First-principles data

Formula	Functional	Remark	Radius of the largest interstitial hole, to the nearest nucleus [Å]
the Σ9 (111)/(-1-15)[1-10] asymmetric tilt grain boundary in bcc W	r2SCAN	-	2.24
Σ33 [11-2](714) symmetrical tilt grain boundary in body-centered cubic niobium	r2SCAN	-	2.18
Σ17 [001](410) symmetric tilt grain boundary in CsCl-type NiAl	r2SCAN	-	2.19
(11-25)/(11-25) symmetric tilt interface with common [1-100] axis between two grains of hcp Hf	r2SCAN	a lower structure may exist; may depend on the cell's size	2.42
asymmetric 8.2° tilt grain boundary about [0001], (1 -2 1 0)/(3 -8 5 0) in hcp Ru	r2SCAN	a lower structure may exist	2.26
the Σ89 (850)[001] symmetric tilt grain boundary in fcc Rh	r2SCAN	-	2.16
the asymmetric 61.9° grain boundary (1 -5 5)/(-7 -1 1) (Σ17) in A15 Mo3Al	r2SCAN	may depend on the cell's size	2.18
Σ13 (431)[-111] symmetric tilt grain boundary in fluorite NiSi2	r2SCAN	-	2.35
Σ27 (115)[1-10] symmetric tilt grain boundary in L12 Al3Sc	r2SCAN	-	2.25
Σ25 (430)[001] symmetric tilt grain boundary in diamond-cubic Si	r2SCAN	may depend on the cell's size	2.54
fcc Ir bicrystal boundary of asymmetric tilt type, 8.9° about [111], plane pair (0 1 -1)/(1 5 -6)	r2SCAN	-	2.16
Σ83 (735)[11-2] symmetric tilt grain boundary in CsCl-type IrAl	r2SCAN	-	2.16
(31-42) twin in hcp Re	r2SCAN	may depend on the cell's size	2.23
Sigma 17 (334)[1-10] symmetric tilt CSL boundary in molybdenum (BCC)	r2SCAN	-	2.09
(10-15) twin grain boundary in WC-structure TaN	r2SCAN	-	2.15
Σ9 (221)[1-10] symmetric tilt grain boundary in CsCl-type RhAl	r2SCAN	-	1.95
Σ25 (430)[001] symmetric tilt grain boundary in diamond-cubic C	r2SCAN	-	1.70
Σ19 symmetric tilt boundary with boundary plane (116) and tilt axis [1-10] in CsCl-type RuAl	r2SCAN	-	1.97
the Σ29 (520)[001] symmetric tilt grain boundary in rock-salt TiN	r2SCAN	-	2.31
the asymmetric 33.6° grain boundary (-2 -13 5)/(-3 -3 2) (Σ33) in bcc Ta	r2SCAN	a lower structure may exist	2.16
(130) twin boundary of monoclinic HfO2	r2SCAN	a lower structure may exist	2.38
Σ7 (111) twist grain boundary in diamond-cubic Ge	r2SCAN	may depend on the cell's size	2.70
the Σ5 (001) twist grain boundary in rock-salt MgO	r2SCAN	-	2.22
Σ35 (513)[11-2] symmetric tilt grain boundary in fcc Ag	r2SCAN	-	2.15
the Σ75 (7-51)[11-2] symmetric tilt grain boundary in fluorite CoSi2	r2SCAN	may include another fault beside the boundary; a lower structure may exist; may depend on the cell's size	2.47
Σ51 (551)[1-10] symmetric tilt grain boundary in rock-salt HfN	r2SCAN	a lower structure may exist	2.25
Σ27 (115)[1-10] symmetric tilt grain boundary in rock-salt TiC	r2SCAN	-	2.19
extrinsic stacking fault on (1 1 1) with displacement vector 1/6[1 1 -2] on each of two planes in fcc Au	r2SCAN	-	2.07
asymmetric 70° (1 -1 0)/(5 -1 -12) GB in C11b-MoSi2	r2SCAN	-	2.05
FCC Al grain boundary (Σ17, symmetric tilt, rotation axis [1-10], boundary plane (334))	r2SCAN	-	2.29
the Σ13 (320)[001] symmetric tilt grain boundary in rutile TiO2	r2SCAN	may depend on the cell's size	2.35
the Σ5 (740)/(810)[001] asymmetric tilt grain boundary in fcc Cu	r2SCAN	-	2.04